ωB97M-V//r²SCAN+rVV10 run on a-AlOF, ligand transfer F* + AlH(CH3)2 → H* + AlF(CH3)2, which hands H to a top Al atom (originally bonded to 4 F and 2 O), cell area 1.39 nm² (remark: not checked against measurements; one site of one small amorphous model; the ligand ends on another atom; the starting site has a lower form) finished: reaction energy (from the separated reactants to the separated products) = 0.14 eV, desorption energy of the gaseous product = 1.76 eV
r²SCAN-D4//ωB97X-D3(BJ) run on gas-phase ion-pair formation e⁻ + HfCl3(hmds) → HfCl2(hmds)⁺ (rearranged) + Cl⁻ + e⁻, hmds: bis(trimethylsilyl)amido (remark: not checked against measurements) finished: thermochemical threshold energy at 0 K = 7.07 eV
PBE0-D3(BJ)/SMD//B3LYP-D4 run on aqueous acid hydrolysis with H3O⁺ of the Y–O bond of Y(OH)2(H2O)–OSi(OH)3 (cluster model of Y silicate), 3 extra explicit H2O, [etchant] = 1 M, hydrolysis pathway (remark: this method missed its lab check; the metal has fewer neighbors than in many solids, so may react far more easily than its film; the metal may hold too few waters; ωB97M-V's barriers on metals are below measured ones; forms with a further bridge, which can be much lower, were left out) finished: Gibbs energy barrier at 25 °C (largest rise from the reactants or any minimum reached first) = 40.6 kJ/mol, log10 of the Eyring rate per bond in s⁻¹ (25 °C, 1 mol/L of etchant) = 5.7
CCSD(T)//ωB97X-D3(BJ) run on the gas-phase protolysis Sn(OH)2Cl2 + H2O → Sn(OH)3Cl + HCl (remark: the same calculation in ωB97M-V missed its lab check on activation energies; the saddle lies below the separated products; its basis overbinds saddles with such heavy atoms, so the barrier is probably too low) finished: activation enthalpy at 298 K (from separated reactants, singlet path) = 38.6 kJ/mol
DLPNO-CCSD(T)/CBS//B3LYP-D4 plus ωB97M-V/SMD solvation with no outer waters and a literature proton hydration energy run on acid ionization of [Cd(SO4)(H2O)5] to [Cd(SO4)(OH)(H2O)3]⁻ and H⁺ with loss of H2O in aqueous solution, ligand, in any protonation state: sulfate (remark: the same calculation in ωB97M-V/SMD missed its lab check; the method's mean absolute error on like measurements is 4.4 log units) finished: pKa at 25 °C = 11.5
detailed balance with unit sticking on RPBE//rev-vdW-DF2 run on HCN* on Pt(111) (remark: the same calculation in rev-vdW-DF2 missed its lab check on binding energies) finished: log10 of the desorption rate constant in s⁻¹ (200 °C) = 12.1, log10 of the desorption rate constant in s⁻¹ (300 °C) = 12.8, log10 of the desorption rate constant in s⁻¹ (400 °C) = 13.3
optB88-vdW//rev-vdW-DF2 run on the reaction SiH2I2* → SiHI2* + H* on Co/Si-terminated CoSi(100) precovered with 13.7 Si per nm², 1.17 nm² cell (remark: not checked against measurements) finished: reaction energy (each species adsorbed separately) = -1.07 eV
r²SCAN+rVV10 on rescaled rev-vdW-DF2 geometries run on P at a subsurface interstitial site of the N-terminated ε-phase TaN(10-11) surface, 1.2 P atoms/nm², lowest-energy site 2.15–4.3 Å below the surface (remark: the same calculation in rev-vdW-DF2 missed its lab check on pure metals; a host atom moved far off its site) finished: absorption energy (P taken from gaseous PH3 minus 3/2 H2, negative if exothermic) = 6.75 eV, energy relative to P on the surface = 8.88 eV